Simulation summary

formula	symmetry	case	theory	remark	result
calcium silver germanide CaAg$_{2}$Ge$_{2}$	I4/mmm	-	TASK	not checked against measurements	(ρ₀λ)_a, constant mean free path 18.8 ×10⁻¹⁶ Ω m²; ρ₀λ product along c (constant mean free path approximation) 12.1 ×10⁻¹⁶ Ω m²; ρλ averaged over directions at constant λ 15.9 ×10⁻¹⁶ Ω m²
(101) surface of α-cristobalite SiO$_{2}$ with a single-silanol density of 4.9 nm⁻²	-	Cl atom (in C2H5Cl3Mo; bonded to Mo; one of 2 alike) of the adsorbed product of the step O-MoCl4* + BEt3 → O-MoEtCl3* + BEt2Cl (earlier: MoCl5 binds at O-H and loses Cl as HCl), surface coverage 0.61 nm⁻²	r2SCAN ΔSCF on r2SCAN+rVV10 geometries	its lab check passed, but had no case like this; the product may have lower forms	Cl 2p3/2 core ionization energy (relative to the vacuum level of the surface with no adsorbate, calibrated using one experimental peak) 204.78 eV
splitting of CH$_{2}$CCHCH* into co-products C$_{2}$H$_{2}$* and CH$_{2}$C* on the (111) face of iridium	-	-	rev-vdW-DF2	not checked against measurements	reaction energy E$_{rxn}$, non-interacting separate adsorbates -0.28 eV
amorphous Si$_{3}$N$_{4}$ with 4.3 NH$_{2}$ and 4.3 NH per 100 Å² of surface	-	MoCl5 adsorbed on a full inhibitor layer of 2,2,6,6-tetramethyl-3,5-heptanedione (enol) (bound by Hthd + NH2* → C11H19O2* + NH3; 1.7 per nm²), less one molecule per cell,, lateral cell area 1.16 nm², under 10 Pa of gas	transition-state theory on HSE06-D3(BJ)//r2SCAN+rVV10	not checked against measurements; its electronic state is in doubt; one patch of a glass that a learned potential made; the adsorbed precursor is ionized, so this holds only at about one per cell; the reference layer relaxed to a lower form; the slab has a lower form; with estimated vibrations	log10 of the equilibrium fractional coverage by the intact molecule at 400 °C, ignoring reactions -5.5
ionizing collision of an electron with a free InH$_{3}$(OH$_{2}$) molecule producing InH$_{2}$(OH$_{2}$) + H⁺ + 2e	-	-	CCSD(T)//ωB97X-D3(BJ)	not checked against measurements	E$_{th}$ (thermochemical, 0 K) 16.72 eV
CH$_{3}$NH$_{2}$ adsorbed on the Si-terminated Mo$_{3}$Si(110) surface	-	-	detailed balance with unit sticking on rev-vdW-DF2	this method missed its lab check on binding energies	log10(k$_{des}$/s⁻¹) at 200 °C 4.3; log10(k$_{des}$/s⁻¹) at 300 °C 6.5; log10(k$_{des}$/s⁻¹) at 400 °C 8.0
copper (Cu)	Fm$\bar{3}$m	densely packed step exposing a triangular microfacet (step B) on the (111) facet, unreconstructed, monatomic step, from vicinal (221), terrace width 7.3 Å	RPBE on rescaled PBEsol geometries	the same calculation in r2SCAN+rVV10 missed its lab check	step energy per repeat unit along the edge 228 meV; ledge energy per unit length 87.8 meV/Å
intermetallic Cs$_{4}$Au$_{7}$Sn$_{2}$	R$\bar{3}$m	crystal structure from r2SCAN	r2SCAN+SOC	-	(ρ₀λ)_a, constant mean free path 70.0 ×10⁻¹⁶ Ω m²; ρ₀λ product along c (constant mean free path approximation) 36.0 ×10⁻¹⁶ Ω m²; resistivity-mean free path product ρλ in the constant-λ approximation (from the orientationally averaged conductivity) 53.2 ×10⁻¹⁶ Ω m²
P21/c monoclinic phase of ZrO$_{2}$ with La dopants at 6.25% of cation sites and charge-neutralizing O vacancies at 1.56% of sites	-	+3% biaxial strain relative to the polar phase's (111) plane, lowest-energy orientation for this phase, one Zr$_{30}$La$_{2}$O$_{63}$ SQS cell	r2SCAN+rVV10	-	unit-cell volume per cation site 35.05 Å^3; mean biaxial stress (tension positive) 1.1 GPa
gadolinium-doped Hf$_{0.5}$Zr$_{0.5}$O$_{2}$ in the polar Pca2_1 phase, Gd on 6.25% of cation sites with compensating V_O on 1.56% of O sites	-	(111) film, -2% biaxial strain, Hf$_{15}$Zr$_{15}$Gd$_{2}$O$_{63}$ SQS cell, single domain, axis 1 = long axis, axis 3 ∥ P (fluorite reference)	GGA-PBEsol	not checked against measurements	stiffness coefficient C44 81 GPa; stiffness coefficient C55 81 GPa; stiffness coefficient C66 117 GPa
wurtzite GaN	P63mc	vacancy of Ga, net spin 0 μB at charge +1 and 1 μB at charge 0, in a metastable form at charge 0	r²SCAN	the spin is unsure; may be a broken-symmetry spin state; this method missed its lab check	(1+/0) donor level above the valence band 0.20 eV; (1+/0) donor level below the conduction band 2.17 eV
SiCl$_{4}$* → SiCl$_{3}$* + Cl* step on the Si-terminated PtSi(011) slab (axes b < a < c)	-	-	harmonic transition-state theory on rev-vdW-DF2	this method missed its lab check on barriers	log10 of the forward rate coefficient in s⁻¹ at 200 °C 6.9; log10 of the forward rate coefficient in s⁻¹ at 300 °C 7.8; log10 of the forward rate coefficient in s⁻¹ at 400 °C 8.5; log10 of the reverse rate constant in s⁻¹ at 300 °C, per site at unit coverages -5.1; log₁₀ of the surface reaction probability per collision from the gas phase at 300 °C -4.9
the reaction Ir(EtCp)(cod)(g) + Al(CH3)3(g) → IrAl(s) + 18/7 cyclo[C(CCH2)CHCHCHCH](g) + 51/7 H2(g)	-	cod: 1,5-cyclooctadiene	RPBE//rev-vdW-DF2	this method missed its lab check, putting depositions too far uphill	reaction energy without zero-point or thermal corrections 6.25 eV; reaction free energy at 200 °C with each gas at 1 bar -0.26 eV; reaction free energy at 300 °C with each gas at 1 bar -1.29 eV; reaction free energy at 400 °C with each gas at 1 bar -2.35 eV
adsorbed CH$_{3}$CH(OH)CH$_{2}$NCH$_{2}$ on the Ni-terminated (100) surface of δ-Ni$_{2}$Si (axis convention b < a < c)	-	-	rev-vdW-DF2	this method missed its lab check on binding energies	harmonic Gibbs free energy of adsorption at 10 Pa and 200 °C -0.48 eV; harmonic Gibbs free energy of adsorption at 10 Pa and 300 °C -0.20 eV; harmonic Gibbs free energy of adsorption at 10 Pa and 400 °C 0.08 eV
Ge-H bond breaking on germanium with H2O as the attacking species (GeH$_{2}$(GeH$_{3}$)-H cluster, aq.)	-	+3 explicit H2O, pure H2O, direct, no adduct	ωB97M-V/C-PCM//B3LYP-D4	this method missed its lab check	ΔG of the reactant complex vs. separated reactants (25 °C) 33.4 kJ mol⁻¹; Gibbs free energy of activation for Ge–O bond formation, Ge–H bond cleavage and 4 H transfers at 25 °C relative to the separated reactants 200.4 kJ mol⁻¹; ΔG of the product complex vs. separated reactants (25 °C) 27.4 kJ mol⁻¹
stack of fcc copper (111) topped by Pt$_{2}$Al$_{3}$ (11$\bar{2}$0) in its P$\bar{3}$m1 phase	-	stack given from the bottom upwards, 20:3 matched surface cells, coherency strain up to 1.1%, azimuthal misorientation 14° between successive crystals' close-packed rows	PBEsol+SOC + Landauer transport	the same calculation in r2SCAN missed its lab check on sharp joins of pure metals; an idealized interface	specific resistance 0.785 fΩ m²; 1 − T̄ for electrons incident from the lower Cu (T̄ = mean transmission probability) 60.2 %; mean backscattering probability for electrons from the upper Pt$_{2}$Al$_{3}$ 9.05 %; Landauer conductance divided by cross-sectional area 0.4413 ×10¹⁵ S/m²
splitting of adsorbed HCN into adsorbed CN and one hydrogen adatom on the silicon-terminated (10$\bar{1}$1) plane of hexagonal MoSi$_{2}$	-	-	harmonic transition-state theory on RPBE//rev-vdW-DF2	the surface itself rearranges; no saddle, as the path falls straight to the products	log10 of the forward rate coefficient in s⁻¹ at 200 °C 4.7; log10 of the forward rate coefficient in s⁻¹ at 300 °C 6.5; log10 of the forward rate coefficient in s⁻¹ at 400 °C 7.8; log10 of the reverse rate constant in s⁻¹ at 300 °C, per site at unit coverages 6.0; log₁₀ of the surface reaction probability per collision from the gas phase at 300 °C -1.5
hydrogen-free silicon oxycarbide glass with 9 atomic percent carbon (simulated as Si$_{42}$C$_{10}$O$_{64}$)	-	one Ne atom, at one cell's limiting aperture, a ring window of 14 Si, 1 C and 13 O atoms, centered 2.97 Å from the closest atom of the undeformed glass, nearest contact Ne–O 2.97 Å	PBE0-D3(BJ) on r2SCAN+rVV10 geometries	not checked against measurements; the glass is a bond-switching model; the top is approximate, as no saddle converged	permeation activation energy E$_{P}$ (maximum along the most favorable pathway through the glass, measured from the free gas) -0.05 eV; energy barrier for diffusion along the easiest path through the glass (highest point minus lowest-energy site) 0.02 eV
amorphous InGaZnO$_{4}$ cooled from the melt at 270 K/ps	-	Zn atom (bonded to 5 O at 1.94 to 2.37 Å), defect-free quenched configuration #4	HSE06 on r2SCAN geometries	such values missed their lab check; a learned potential made the glass	zinc-67 quadrupolar coupling C_Q 34.2 MHz
CO$_{2}$* → CO* + O* on Mo(110) already carrying 5.3 × 10¹⁴ C adatoms/cm²	-	1.12 nm² surface supercell	harmonic transition-state theory on r2SCAN+rVV10//rev-vdW-DF2	the same calculation in rev-vdW-DF2 missed its lab check on clean surfaces' barriers; the layer has a lower arrangement that the search missed; the surface itself rearranges; any barrier to entering the layer is left out	log₁₀ of the reaction probability per gas-surface collision at 300 °C, without blocking by the layer 0.0
F added to a threefold-coordinated Si atom (bonded to three C) near the 4H-SiC(11$\bar{2}$0)–SiO$_{2}$ interface	-	0.8 Å into the 4H-SiC from interface 1	HISS	one site in one model; a lower structure may be missing; the same calculation in HSE06 missed its lab check	position of the +2/+1 charge transition level relative to the valence-band maximum of 4H-SiC 0.26 eV; position of the +1/0 charge transition level relative to the valence-band maximum of 4H-SiC 0.83 eV
silicon dangling bond back-bonded to three nitrogen atoms near the interface of Si$_{3}$N$_{4}$ on polar GaN faces	-	5.1 Å into the amorphous Si3N4 from interface 2, the N face, (000-1), of GaN against Si3N4, total charge 0, reaction: Si-H + H′2 → Si-H′ + HH′	r2SCAN+rVV10	one path at one site in one model; not checked against measurements	initial state (IS) energy with the noninteracting neutral passivated defect and H$_{2}$ gas molecule as the reference 0.34 eV; ΔE of the final state (reference: passivated site alone at q = 0 and free H$_{2}$) 0.34 eV
HfF$_{4}$(100) surface with one added formula unit of HfF$_{4}$	-	reaction Hf(acac)* + 3 F* → HfF3(acac)(g) at the added Hf atom (originally bonded to 6 F), surface unit cell of 1.52 nm²	HSE06-D3(BJ)//r2SCAN+rVV10	not checked against measurements	energy required for desorption of the etch product 2.52 eV
amorphous Al2O3 on amorphous InGaZnO4	-	Zn atom (bonded to 4 O at 1.93 to 2.09 Å; 2.1 Å from the defect's centre; 6.8 Å into the amorphous InGaZnO4 from the interface) at an O vacancy (charge +2; 6.4 Å into the amorphous InGaZnO4 from the interface) in a stack	PBEsol ΔSCF on HSE06 geometries	atoms' shifts narrowly missed their lab check; one small model of the interface; includes a wider rearrangement of the stack; atoms move off their sites; the defect has rebonded away from its first site	core-level shift (CLS) of Zn 2p from its mean binding energy inside the pristine (defect-free) amorphous InGaZnO$_{4}$ 0.37 eV; Zn 2p binding energy shift due to initial-state effects, relative to the line averaged over the interior of the amorphous InGaZnO$_{4}$ before the defect is introduced 0.41 eV; Zn 2p binding energy shift arising from final-state effects, relative to the average line inside the amorphous InGaZnO$_{4}$ in the absence of the defect -0.04 eV
CH$_{2}$C adsorbed on the Si-terminated CoSi$_{2}$(111) surface	-	-	rev-vdW-DF2	-	net QTAIM charge on the adsorbate -0.89 e; adsorbate-induced work function change, one adsorbate per 1.12 nm² -0.22 eV; highest adsorbate normal-mode frequency (harmonic approximation) 3067 1/cm
the gas-phase addition WOCl4 + H2 → WH(OH)Cl4	-	-	CCSD(T)//ωB97X-D3(BJ)	not checked against measurements; its basis overbinds saddles with such heavy atoms, so the barrier is probably too low	Δ‡H at 298 K (singlet PES, referenced to separated reactants) 201.9 kJ mol⁻¹
the gas-phase dissociative electron attachment e⁻ + Et2O → OEt + C2H5⁻	-	parent molecule: diethyl ether	PBE0-D3(BJ)//ωB97X-D3(BJ)	not checked against measurements; a structure keeps a stray imaginary mode	E$_{th}$ (thermochemical, 0 K) 3.75 eV
dissociative electron attachment to gas-phase HfCl$_{3}$(O$_{2}$CH) producing HfCl$_{3}$⁻ and O$_{2}$CH	-	-	B2GP-PLYP-D3(BJ)//ωB97X-D3(BJ)	not checked against measurements	E$_{th}$ (thermochemical, 0 K) 4.51 eV
bare monoclinic HfO2(001)	-	etch step *HfCl + HCl(g) → *HfCl-Cl + H (on 1 O) (HCl splitting its H-Cl bond; once the site has reacted with 1 HCl), 1.06 nm² cell	transition-state theory on ωB97M-V//r2SCAN+rVV10	not checked against measurements; the surface is metastable, as it has a lower form	base-10 logarithm of the forward rate per unoccupied site in s⁻¹, from the gas at 1 Torr, 250 °C 4.0; base-10 logarithm of the forward rate per unoccupied site in s⁻¹, from the gas at 1 Torr, 600 °C 3.4; base-10 logarithm of the forward rate constant in s⁻¹ at 25 °C, with the adsorbed state as the initial state 10.3; base-10 logarithm of the forward rate constant in s⁻¹ at 250 °C, with the adsorbed state as the initial state 10.9; base-10 logarithm of the forward rate constant in s⁻¹ at 600 °C, with the adsorbed state as the initial state 11.3
CeMg2Si2-type Pd$_{2}$BaAs$_{2}$	-	crystal structure from r2SCAN	LAK + Boltzmann transport with a constant mean free path	not checked against measurements	three-axis-averaged transverse orbital Δρ/ρ(0) at Bℓ = 100 T nm (ℓ the mean free path) 0.70 %; three-axis-averaged transverse orbital Δρ/ρ(0) at Bℓ = 1000 T nm (ℓ the mean free path) 17 %; orbital magnetoresistance with field parallel to current (average of three axes, B times mean free path = 100 T nm) 0.15 %; orbital magnetoresistance with field parallel to current (average of three axes, B times mean free path = 1000 T nm) 3.1 %
bare TiN(100)	-	reaction [C2H5O]* + Mo(PhEt)2 → [C2H5O]Mo(PhEt)* + PhEt (Mo(PhEt)2 = bis(ethylbenzene)molybdenum) at a full inhibitor layer of ethanol (bound by EtOH → C2H5O* + ½ H2; 6.7 per nm²), 1.78 nm² cell	rev-vdW-DF2//r2SCAN+rVV10	not checked against measurements; from a constrained structure, not a true saddle	transition-state energy referenced to the reactants at infinite separation 3.08 eV
WO$_{2}$Br_ads on tungsten (110)	-	-	rev-vdW-DF2	-	shortest bond from adsorbate W to surface W 2.60 angstrom; shortest interfacial O–W bond, adsorbate O to surface W 2.03 angstrom; tungsten–bromine bond length in the adsorbate 2.46 angstrom; largest W-O bond length inside the adsorbate 2.19 angstrom